Simulation summary

At the DFT (PBEsol) level, CrSn2 (No. 139) shows a DOS within ~0.2 eV of EF of 0.447 states/eV per atom, an average Fermi velocity of 1.844 10⁵ m/s, a GH of 65.43 GPa, a VRH-averaged elastic modulus E of 164.9 GPa, an elastic constant C11 of 181.5 GPa and an elastic constant C12 of 86.06 GPa.

At the r2SCAN meta-GGA level, Sr2Ni2Si5Ge (No. 38) (pressure: 6 GPa) shows a largest Si–ligand distance in the first coordination shell of 2.510 Å and a volume strain εV of -5.511 %.

According to r2SCAN meta-GGA, PtRh4Ti5 (No. 123) has an average volume per atom of 15 Å^3/atom.

According to DFT (PBEsol), Ti2Si2TeSe (P4mm) (on the lattice of Zr2Si2TeSe) (remark: doubtful: a control may not isolate what it is meant to, or may not be quite as described) has a ρλ along the c-axis of 616.7 10⁻¹⁶ Ω m².